Simulation summary

- amorphous Si3N4, surface groups: 4.3 NH2/nm² + 4.3 NH/nm², reaction N-H* + Ru(dmbd)(CO)3 → N-Ru(CO)3(dmbd·H)* (Ru(dmbd)(CO)3 = tricarbonyl(2,3-dimethylbutadiene)ruthenium), cell footprint 1.16 nm²: ωB97M-V//r2SCAN+rVV10 (remark: r2SCAN+rVV10 missed its lab check on barriers; a lower path may exist; its edge-sharing tetrahedra may be unusually reactive; one patch of a glass that a learned potential made; the slab has a lower form) activation barrier relative to the adsorbed state 2.06 eV, E_TS relative to the separated reactants 1.22 eV
- substitutional N at the O site in low-density amorphous InGaZnO4 (ρ = 5.24 g/cm³), parent site O, CN = 3: Ga (1.91 Å), Zn (1.95 Å), In (2.17 Å): HISS (remark: a learned potential made the glass; not checked against measurements, and a related check on crystals missed; one site in one model) E_CBM - E(1+/1-) 1.86 eV, E(1+/1-) - E_VBM 1.69 eV
- CuAl2 (I4/mcm), Hf migration by the vacancy mechanism, on Al's site, paired with a vacancy of Al: r²SCAN Q_Bader(Hf), lowest-energy state 1.30 e, magnetic moment of Hf in the lowest-energy state 0.0 μ_B, relaxation volume in the lowest-energy state -7.6 Å³, shortest Hf-Al distance in the lowest-energy state 2.86 Å, shortest Hf-Cu distance in the lowest-energy state 3.16 Å
- F-doped SnO2 (P42/mnm, 1.56% of O sites substituted, 8.6×10²⁰ cm⁻³), periodic charge-neutral doping, pristine r2SCAN lattice constants, SOC not included: HSE06 on r2SCAN geometries (remark: not checked against measurements) electron Fermi energy referenced to the conduction band edge 1.146 eV
- gaseous Ga2(NiPr2)2H4 in the saturated vapor over solid Ga2(NiPr2)2H4, molecular crystal, space group C2/c, 2 formula units per primitive cell, hypothetical packing copied from the Al analogue: PBE0-D4//rev-vdW-DF2 (remark: the same calculation in rev-vdW-DF2 missed its lab check on differences between like compounds; melting and decomposition are ignored; this method overstates metal-organics' vapor pressures, on average over tenfold; a very soft mode may overstate the entropy and pressure) molar fraction at a saturation vapour pressure of 1 Torr 1
- product complex of the gas-phase silylation Ru(CH3)Cp(CO)2 + SiH4 → Ru(SiH3)(CH3)(CO)2 + CpH, spin multiplicity 1: ωB97M-V//ωB97X-D3(BJ) (remark: not checked against measurements) enthalpy relative to the separated reactants at 298 K 46.3 kJ mol⁻¹
- one Sn atom on free-standing monolayer 1T-ZrS2 with two S vacancies, one in each face and as close as they can be: r2SCAN+rVV10 (remark: this method missed its lab check; may not be converged; the empty opening is metastable) relative energy of the permeation transition state (reference: isolated atom) -2.32 eV, transition-state energy for passing through the sheet, relative to bulk Sn 1.07 eV, energy relative to an adatom on the pristine sheet at the transition state for passing through 0.13 eV
- NaGe6As6 (C2/m), r2SCAN structure, axes b < c < a: HSE06 + Boltzmann transport with a constant relaxation time (remark: the same calculation in r2SCAN missed its lab check on Hall coefficients for a constant mean free path; a component's sign depends on the scattering that is assumed; so anisotropic that a polycrystal's value can lie far from the mean) orientation-averaged normal Hall coefficient at 295 K (low field, negative for n-type conduction) -8.21 ×10⁻¹⁰ m³/C
- pristine ruthenium (0001) substrate, C atom (in C6H14N; bonded to H, N and 2 C; one of 2 alike) of the adsorbed product of the step SiH3(NiPr2) → SiH3* + NiPr2*, areal coverage of 0.99 per square nanometer: RPBE ΔSCF on r2SCAN+rVV10 geometries (remark: not checked against measurements; the product may have lower forms) core-level C 1s binding-energy shift (relative to C bonded to H, N and 2 C in gaseous SiH3(NiPr2), after adding the adsorbate-free surface's work function) -1.23 eV
- zinc-blende GaAs, Ni_{Ga} defect, chemical potentials referenced to the elemental phases: r2SCAN with HSE06 band edges (remark: not checked against measurements) defect formation energy at mid-gap 1.50 eV, most stable charge state with the Fermi level at midgap -1 e
- aqueous conversion of [Cu(C4H4O5)(H2O)5] (octahedral, doublet, ligand bound by 1 carboxyl O, protonated at alcohol O) to [Cu(C4H4O5)(H2O)3] (octahedral, doublet, ligand bound by 1 alcohol OH and 2 carboxyl O, protonated at coordinated alcohol O), balanced by liquid water; ligand, in any protonation state: L-malate: ωB97M-V/SMD//B3LYP-D4 with 12 explicit outer waters and a learned potential's vibrations (remark: not checked against measurements; unsure by about 10 kJ/mol) standard free energy change ΔG° at 25 °C 4.0 kJ mol⁻¹
- amorphous Ga-Zn-O with Ga:Zn = 5:1, Ga atom (with a share of the trapped electrons; neighbours O at 1.86, 1.95 and 1.96 Å; H at 1.90 Å; nearest metal Ga at 2.48 Å; 1.52 Å from the defect) at an O vacancy holding one H (charge -1; as H on metal; the missing O was bonded to 3 Ga; nearest metals Ga at 1.5 Å, Ga at 1.7 Å, Ga at 2.1 Å, Ga at 3.2 Å and Ga at 3.4 Å): LAK ΔSCF on r2SCAN geometries (remark: not checked against measurements; a learned potential made the glass; metals trap two of the electrons, and in HSE06 such forms are almost never as stable as charge +1; without the cell's charged background, about 0.2 eV higher per unit of positive charge) Ga 2p BE shift vs. mean Ga BE of the defect-free film -0.78 eV